Within DFT (PBEsol), Ga2Te3 (space group Cc) is found to have a calculated energy band gap of 0.6 eV. As measured, Ga2Te3 (sphalerite type, F-43m) has a band gap of 1.1 eV.

Ti3C (space group Immm) was studied in HISS, where its calculated energy band gap equals 0.0 eV.

CaIrSn (space group P4/nmm) (at 3 GPa) was studied in r2SCAN meta-GGA, where its calculated energy band gap equals 0.0 eV.

NaVOBr3Cl (space group P1) was studied in DD-PBE0+SOC, where its calculated energy band gap equals 1.8 eV.

Within r2SCAN+rVV10, Pb2MnO2Cl2 (space group I4/mmm) is found to have a calculated energy band gap of 0.0 eV.

Within r2SCAN meta-GGA, GaNi<sub>5</sub>As (space group #123) is found to have a calculated energy band gap of 0.0 eV.

Within MN15, Zn<sub>4</sub>Mg<sub>4</sub>S<sub>7</sub>Se (space group #156) is found to have a calculated energy band gap of 4.5 eV.

Zn<sub>2</sub>Cd<sub>3</sub>Se<sub>2</sub>Te<sub>3</sub> (space group #160) was studied in HSE06 hybrid DFT, where its calculated energy band gap equals 1.0 eV.